According to hybrid DFT (HSE06), Na2LiSb in F-43m (remark: without LO-TO splitting) has a highest zone-center phonon of 252 cm⁻¹.
At the HISS level, HgZn2SeTe2 in Imm2 (uniaxial [010] strain of +1%, laterally clamped) shows a theoretical smallest direct gap of 1.383 eV, an energy relative to the unstrained cell of 0.792 meV/atom and a uniaxial stress, positive in tension of 0.888 GPa.